## amorphous S₀.₈Si₀.₁₁Sb₀.₀₉
a learned potential results
remark: the network and its density may be an artifact of the potential
mean coordination: 2.316